DFT results

## Sn2SeO5 (P-421c)
LAK results
remark: doubtful: it includes the strain energy of another functional's geometry
ΔHf: -1.2 eV atom⁻¹

## VMoMnGe (F-43m)
MACE-MPA-0 (machine-learned potential) results
remark: not the ground state
ΔHf: -0.1 eV atom⁻¹

## Ca₂CuF₈ (C2/m)
GGA-PBEsol results
ΔHf: -2.6 eV atom⁻¹

## AgFe₂SbTe₄ (I-42m)
r²SCAN results
remark: not the ground state
ΔHf: 0.1 eV atom⁻¹

## Cs₃SbO₄ (Imm2)
GGA-PBEsol results
ΔHf: -1.6 eV atom⁻¹

## MgZr₃As (Pm-3m)
r²SCAN results
ΔHf: -0.1 eV atom⁻¹

## Cu3PSe4 (I-42m)
vdW-DF results
ΔHf: -0.1 eV atom⁻¹

## AgCd₂GaSe₄ (Pm)
HSE results
remark: doubtful: it includes the strain energy of another functional's geometry
ΔHf: -0.6 eV atom⁻¹

## GdIn₂ (P6/mmm)
MACE-MPA-0 (machine-learned potential) results
ΔHf: -0.4 eV atom⁻¹

## Na2MgZrSeS3 (P1)
PET-OMAD-S (machine-learned potential) results
ΔHf: -1.4 eV atom⁻¹

## ordered W₀.₇₅Mo₀.₂₅O₃ (Pmmm)
vdW-DF results
ΔHf: -2.3 eV atom⁻¹

## WReS₄ (P-3m1)
r2SCAN+rVV10 results
remark: doubtful: it includes the strain energy of another functional's geometry
ΔHf: -0.7 eV atom⁻¹

## CoPS (cobalt phosphosulfide) (Pca2₁)
HSE results
ΔHf: -0.6 eV atom⁻¹

## Ca₃V₂O₇ (I4/mmm)
HSE results
remark: doubtful: it includes the strain energy of another functional's geometry
ΔHf: -2.8 eV atom⁻¹

## TiNbW₂C₃ (Cm)
PET-OMat-S (machine-learned potential) results
ΔHf: -0.4 eV atom⁻¹

## Ba₄SiGe₃N₈ (P-4)
PET-OMAD-S (machine-learned potential) results
ΔHf: -0.7 eV atom⁻¹

## MoS2 (C2/m)
HSE results
remark: doubtful: it includes the strain energy of another functional's geometry
ΔHf: -0.7 eV atom⁻¹
experimental value: MoS2 (P63/mmc): formation enthalpy = -275 kJ/mol (298 K)

## BaOsFeO6 (P-31m)
mBEEF results
remark: doubtful: it includes the strain energy of another functional's geometry
ΔHf: -1.7 eV atom⁻¹

## NpPSe (P4/nmm)
PET-OMat-S (machine-learned potential) results
ΔHf: -1.0 eV atom⁻¹

## Ti₂CoZn (P4/mmm)
HSE results
remark: doubtful: the reference from which the result counts may be unsound
ΔHf: -0.1 eV atom⁻¹

## In₃Ga₂P₂As₃ (Cm)
SevenNet-0 (machine-learned potential) results
ΔHf: -0.3 eV atom⁻¹

## CaZnBiSb (I4/mmm)
HSE results
ΔHf: -0.5 eV atom⁻¹

## MnRhAgSn (F-43m)
GGA-PBEsol results
ΔHf: -0.1 eV atom⁻¹

## C₁₇H₁₀N₅O₈S₄ (P-1)
rVV10 results
ΔHf: -0.2 eV atom⁻¹